Task: estimate the PBEsol on HSE06 geometries result for interstitial N in alpha-Al2O3 [R-3c] (charge +2, spin 1/2, about C1 symmetry, nucleus: Al with 6 O at 1.84 to 2.03 Å, 2.6 Å from the atom with the most spin) (remark: a lower, rearranged state exists; the isotropic part lacks core polarization).
Answer: isotropic ²⁷Al hyperfine coupling a 22.0 MHz and axial ²⁷Al hyperfine coupling b (A∥ = a + 2b) 1.92 MHz

Task: estimate the r²SCAN on HSE06 geometries result for a pair made of an Al substitutional and an interstitial O atom (Al_Si–O_i) in diamond cubic Si (charge 0, spin 1/2, about Cs symmetry, nucleus: Al with 1 O at 1.69 Å and 3 Si at 2.39 to 2.55 Å, part of the defect, 2.55 Å from the atom with the most spin) (remark: this charge is never the stable one; probably depends on the cell's size; sensitive to the k-mesh; the isotropic part lacks core polarization).
Answer: isotropic ²⁷Al hyperfine coupling a 0.45 MHz and axial ²⁷Al hyperfine coupling b (A∥ = a + 2b) 12.7 MHz